Calculated properties

NbSe2Br2 in #12, freestanding sheet, 1-layer; HISS+SOC; calculated direct gap Eg,dir: 2.526 eV
BaPdO3 in P63mc, (10-10) surface, 9.8 Å film; r²SCAN; calculated direct gap Eg,dir: 2.114 eV
(11-20)-oriented rhombohedral BiBaO3 surface, film 6.2 angstroms in thickness; HSEsol; calculated direct gap Eg,dir: 2.287 eV
InAl4P2As3 in Imm2, (100) surface, 4.0 Å film; PBEsol+D3(BJ); calculated direct gap Eg,dir: 1.674 eV
KLiZnTe2 in C2/m; r²SCAN; calculated direct gap Eg,dir: 1.977 eV
(1 0 0)-oriented Cs2Te3 surface in #71, film 8.8 angstroms in thickness; TASK; calculated direct gap Eg,dir: 1.148 eV
SnS in P212121; HISS; calculated direct gap Eg,dir: 2.179 eV [observed: SnS (orthorhombic, Pnma): smallest direct gap 1.3 eV (bulk)]
RhGaSe3 in P21/m; r²SCAN+rVV10; calculated direct gap Eg,dir: 1.020 eV
ZnBaOS in #29; HSE; calculated direct gap Eg,dir: 3.064 eV
CsIBr2 in R-3m; WC; calculated direct gap Eg,dir: 2.219 eV
KIBr2 in #166; GGA-PBEsol; calculated direct gap Eg,dir: 2.035 eV
(11-20)-oriented Ga2In3P4Sb surface in #160, film 6.2 angstroms in thickness; N12-SX; calculated direct gap Eg,dir: 1.041 eV
BaAl2Te4 in P4/nbm, (101) surface, 7.8 Å film; WC; calculated direct gap Eg,dir: 2.006 eV
CdCsAs in #129; HISS; calculated direct gap Eg,dir: 1.104 eV; directionally averaged hole effective mass (harmonic mean): 0.449 m_0
GaAgP2S6 in #5, freestanding sheet, 2L; N12-SX; calculated direct gap Eg,dir: 2.552 eV
(1 0 0)-oriented Hg4CdSSe4 surface in #119, film 4.3 angstroms in thickness; HISS; calculated direct gap Eg,dir: 2.270 eV
K2S2O5 in P21/m, (010) surface, 9.2 Å film; HSE; calculated direct gap Eg,dir: 4.500 eV
(1 0 0)-oriented Sn2PbTe3 surface in #71, film 9.0 angstroms in thickness; HSEsol+SOC; calculated direct gap Eg,dir: 0.757 eV
(11-20)-oriented HgZrS2 surface in #166, film 3.6 angstroms in thickness; r²SCAN; calculated direct gap Eg,dir: 0.980 eV
WTe2 in #187, freestanding sheet, 3L; HISS+SOC; calculated direct gap Eg,dir: 1.036 eV
(11-20)-oriented Zr3N4 surface in #166, film 8.5 angstroms in thickness; r²SCAN; calculated direct gap Eg,dir: 1.210 eV [observed: bulk Zr3N4 (cubic (c-Zr3N4), I-43d): band gap 1.6 eV]
In4AlP3Sb2 in I-4m2, (100) surface, 6.4 Å film; HSE; calculated direct gap Eg,dir: 1.211 eV
Y2CF2 in P-3m1, (11-20) surface, 10.9 Å film; MS1; calculated direct gap Eg,dir: 1.471 eV
(1 0 0)-oriented AgPdO2 surface in #12, film 5.7 angstroms in thickness; HSE; calculated direct gap Eg,dir: 1.495 eV
(10-10)-oriented Sn2SrSe3 surface in #164, film 14.8 angstroms in thickness; HSE; calculated direct gap Eg,dir: 1.015 eV
(11-20)-oriented In4N3As surface in #156, film 5.5 angstroms in thickness; r²SCAN; calculated direct gap Eg,dir: 0.619 eV
(11-20)-oriented Ca2BaBr6 surface in #162, film 14.7 angstroms in thickness; r²SCAN+D3(BJ)+SOC; calculated direct gap Eg,dir: 5.008 eV
(11-20)-oriented MgAs2O6 surface in #162, film 4.8 angstroms in thickness; HSEsol; calculated direct gap Eg,dir: 3.918 eV
(0 1 0)-oriented InSrClBr2 surface in #11, film 9.4 angstroms in thickness; GGA-PBEsol; calculated direct gap Eg,dir: 3.203 eV
(11-20)-oriented Sc2CS surface in #194, film 6.8 angstroms in thickness; rev-vdW-DF2; calculated direct gap Eg,dir: 1.042 eV
PtHf3Se8 in #12, freestanding sheet, 2L; HSE06+D3; calculated direct gap Eg,dir: 1.248 eV
CsClF in #139; HISS; calculated direct gap Eg,dir: 5.891 eV